DFT results

According to DFT-LDA, a neutral vacant Co site (VCo) (site 2 of 2) in CsCo$_3$O$_6$ (#12) (30-atom cell, chemical potentials of the pure elements) (remark: doubtful: it includes the strain energy of another functional's geometry) has a formation energy of 5.07 eV.